{"compound": "pristine tungsten (110) substrate", "system": "C atom (in C4H10O2P; bonded to 2 H and 2 C; one of 2 alike) of reacted BuPO3H2 (split into C4H10O2P (on W) and OH (on W)), 0.67 nm⁻² coverage", "method": "r2SCAN ΔSCF on r2SCAN+rVV10 geometries", "remark": "not checked against measurements; other products may be lower", "core-level C 1s binding-energy shift (relative to C bonded to 2 H and 2 C in gaseous BuPO3H2, a mean over 2 such atoms, after adding the adsorbate-free surface's work function) [eV]": -1.28, "initial-state part of the C 1s shift (relative to C bonded to 2 H and 2 C in gaseous BuPO3H2, a mean over 2 such atoms, after adding the adsorbate-free surface's work function) [eV]": 0.91, "final-state (screening) part of the C 1s shift (relative to C bonded to 2 H and 2 C in gaseous BuPO3H2, a mean over 2 such atoms, after adding the adsorbate-free surface's work function) [eV]": -2.19}
{"compound": "hydroxylated wurtzite ZnO(0001), with 5.6 bridging OH per nm²", "system": "C atom (in C8H21N2Sn; bonded to 3 H and N; one of 4 alike) of the adsorbed product of the step O-H* + Sn(tBu)(NMe2)3 → O-Sn(tBu)(NMe2)2* + HNMe2, coverage 0.92 per nm²", "method": "HSE06 ΔSCF on r2SCAN+rVV10 geometries", "remark": "not checked against measurements; the slab has an unscreened polarization field; the product may have lower forms", "core-level C 1s binding-energy shift (relative to C bonded to 3 H and N in gaseous Sn(tBu)(NMe2)3) [eV]": -2.34}
{"compound": "hydroxylated α-cristobalite SiO2(101) (single silanols, 4.9 OH/nm²)", "system": "C atom (in a molecule with no bond to the surface; bonded to 3 H and C; one of 3 alike) of intact adsorbed tBuOH, 0.61 nm⁻² coverage", "method": "HSE06 ΔSCF on r2SCAN+rVV10 geometries", "remark": "not checked against measurements", "core-level C 1s binding-energy shift (relative to C bonded to 3 H and C in gaseous tBuOH) [eV]": 0.14}
{"compound": "gaseous difluoromethane (CH2F2)", "system": "C atom (bonded to 2 H and 2 F), isolated molecule", "method": "all-electron r2SCAN ΔSCF on r2SCAN+rVV10 geometries", "C 1s chemical shift referenced to the carbon atom bonded to 4 H in the free CH4 molecule [eV]": 5.43}
{"compound": "amorphous Al2O3 with 7.2 OH per nm²", "system": "C atom (bonded to H, 2 C and Ru; one of 5 alike) of intact adsorbed RuCpEt(CO)2, coverage 0.90 per nm²", "method": "PBEsol ΔSCF on r2SCAN+rVV10 geometries", "remark": "not checked against measurements; one small patch, and a learned potential made the glass; the surface is metastable, as it has a lower form", "core-level C 1s binding-energy shift (relative to C bonded to H, 2 C and Ru in gaseous RuCpEt(CO)2) [eV]": -0.50}
{"compound": "4H-CSi", "system": "complex formed by substitutional titanium on the silicon site and antisite carbon on the silicon sublattice, 4H polytype, charge 0, on the Si site with 4 C at 1.88 to 1.89 Å, atom: C with 4 C at 1.63 to 1.69 Å, part of the defect", "method": "PBEsol ΔSCF on r2SCAN geometries", "remark": "such values missed their lab check", "ΔEB(C 1s) relative to the perfect-crystal C site average [eV]": 3.22}
{"compound": "(111) facet of MgO, hydroxylated to 13.1 bridging OH per nm²", "system": "C atom (in C5H7O2, which has no bond to the surface; bonded to 3 H and C; one of 2 alike) of reacted acetylacetone (enol) (split into C5H7O2 (with no bond to the surface) and H (on O)), 1.09 nm⁻² coverage", "method": "r2SCAN ΔSCF on r2SCAN+rVV10 geometries", "remark": "not checked against measurements; other products may be lower", "C 1s binding energy shift referenced to gas-phase 2,4-pentanedione (C bonded to 3 H and C), mean over 2 such atoms [eV]": -2.40, "initial-state part of the C 1s shift (relative to C bonded to 3 H and C in gaseous Hacac, a mean over 2 such atoms) [eV]": -1.54, "final-state (screening) part of the C 1s shift (relative to C bonded to 3 H and C in gaseous Hacac, a mean over 2 such atoms) [eV]": -0.86}
{"compound": "clean monoclinic HfO2(-111) slab", "system": "C atom (in C3H5O2; bonded to 2 H and 2 C) of reacted EtCOOH (split into C3H5O2 (on Hf) and H (on O)), 0.76 nm⁻² coverage", "method": "HSE06 ΔSCF on r2SCAN+rVV10 geometries", "remark": "not checked against measurements; other products may be lower", "core-level C 1s binding-energy shift (relative to C bonded to 2 H and 2 C in gaseous EtCOOH) [eV]": -0.93}
{"compound": "pristine titanium (0001) substrate", "system": "C atom (in C6H12NSi2; bonded to 3 H and Si; C-Si 1.87 Å; one of 2 alike) of reacted SiMe3(NHSiMe3) (split into C6H12NSi2 (on Ti) and 7 × H (on Ti)), 0.84 nm⁻² coverage", "method": "r2SCAN ΔSCF on r2SCAN+rVV10 geometries", "remark": "not checked against measurements; other products may be lower; the hole is probably overscreened in this small cell; a charge-transfer final state, so the main line may lie higher", "core-level C 1s binding-energy shift (relative to C bonded to 3 H and Si in gaseous SiMe3(NHSiMe3), after adding the adsorbate-free surface's work function) [eV]": -0.59, "final-state (screening) part of the C 1s shift (relative to C bonded to 3 H and Si in gaseous SiMe3(NHSiMe3), after adding the adsorbate-free surface's work function) [eV]": -1.72}
{"compound": "AlN(10-10), with one OH on each top Al and one H on each top N", "system": "C atom (bonded to 3 H and In; one of 3 alike) of intact adsorbed InMe3, coverage 1.08 per nm²", "method": "PBEsol ΔSCF on r2SCAN+rVV10 geometries", "remark": "not checked against measurements; the surface is metastable, as it has a lower form", "C 1s CLS (ref.: C bonded to 3 H and In in InMe3 gas) [eV]": -1.53}
{"compound": "pristine aluminum (111) substrate", "system": "C atom (in C5H5Co; bonded to H, 2 C and Co; one of 5 alike) of the adsorbed product of the step CoCp2 → Co(C5H5)* + C5H5*, 0.91 nm⁻² coverage", "method": "PBEsol ΔSCF on r2SCAN+rVV10 geometries", "remark": "not checked against measurements; the product may have lower forms", "shift in C 1s core ionisation energy (binding energy plus adsorbate-free surface work function) relative to carbon attached to 4 H in CH4 gas [eV]": -1.97}
{"compound": "Ge(100)-(2×1) with every dimer capped by one OH and one H, the OH groups aligned on one side of the row", "system": "C atom (in C9H24HfN3; bonded to 3 H and N; one of 3 alike) of the adsorbed product of the step O-H* + Hf(NEtMe)4 → O-Hf(NEtMe)3* + HNEtMe, 0.78 nm⁻² coverage", "method": "r2SCAN ΔSCF on r2SCAN+rVV10 geometries", "remark": "not checked against measurements; the product may have lower forms", "C 1s binding-energy shift relative to gas-phase Hf(NEtMe)4 (C bonded to 3 H and N), averaged over 4 atoms of this kind [eV]": -0.33, "initial state contribution to the C 1s XPS shift relative to C bonded to 3 H and N in Hf(NEtMe)4 vapour, mean of 4 such atoms [eV]": 0.47, "final-state (screening) contribution to the C 1s core-level shift relative to C bonded to 3 H and N in gaseous Hf(NEtMe)4, a mean over 4 such atoms [eV]": -0.80}